According to r²SCAN+rVV10, the reaction C4H10O3P* → C4H10O2P* + O* at a full inhibitor layer of butylphosphonic acid (bound by BuPO3H2 → PC4H10O3* + ½ H2; 5.4 per nm²) on clean Co(0001) (slab cell with a surface area of 1.47 nm²) has a Bader charge of the reacting Co atom at the transition state of 0.24 e, a Bader charge of the reacting P atom at the transition state of 2.72 e and a Bader charge of the reacting O atom at the transition state of -1.10 e.